Computed values

A selenium-on-nitrogen substitution (4-fold site) in Hf2N2O (P21/m) (1 in every 16 substituted) was studied in r²SCAN, where its unit-cell edge length a equals 4.317 Å, its lattice parameter b equals 3.443 Å, its c-axis lattice parameter equals 8.753 Å, its mean dopant–neighbour distance over the 4 closest atoms equals 2.569 Å and its lattice volume change on a per-atom basis equals 3.001 %.

An indium-on-cadmium substitution in Mg2CdZnTe4 (Amm2) (1 in every 4 substituted) was studied in r²SCAN, where its unit-cell edge length a equals 4.522 Å, its lattice parameter b equals 9.169 Å, its c-axis lattice parameter equals 12.79 Å, its mean dopant–neighbour distance over the 4 closest atoms equals 2.927 Å and its lattice volume change on a per-atom basis equals 1.016 %.

Within r²SCAN, Ta2Nb6AsP7 (Pm) is found to have a unit-cell edge length a of 6.696 Å, a lattice parameter b of 3.345 Å and a c-axis lattice parameter of 11.97 Å.

Within r²SCAN+D3(BJ), HfZrSe3Te (C2/m) is found to have a unit-cell edge length a of 12.91 Å, a lattice parameter b of 7.646 Å and a c-axis lattice parameter of 9.091 Å.

Within r²SCAN, an iodine-on-selenium substitution (3-fold site) in Mo3Se4 (R-3) (1 in every 16 substituted) is found to have a unit-cell edge length a of 9.912 Å, a c-axis lattice parameter of 11.14 Å, a mean dopant–neighbour distance over the 3 closest atoms of 2.796 Å and a lattice volume change on a per-atom basis of 1.000 %.

A cadmium-on-selenium substitution (site 2 of 2) in ε-gallium monoselenide (1 in every 16 substituted) was studied in r²SCAN+D3(BJ), where its unit-cell edge length a equals 3.771 Å, its c-axis lattice parameter equals 15.74 Å, its mean dopant–neighbour distance over the 3 closest atoms equals 2.675 Å and its lattice volume change on a per-atom basis equals -1.273 %.

Within r²SCAN, GeSi7C7Sn (Cm) is found to have a unit-cell edge length a of 10.79 Å, a lattice parameter b of 3.190 Å and a c-axis lattice parameter of 11.33 Å.

Within r²SCAN, an atomically thin sheet of HfZrS4 is found to have a unit-cell edge length a of 6.357 Å, a lattice parameter b of 7.343 Å and a thickness between the outermost atoms of 2.871 Å.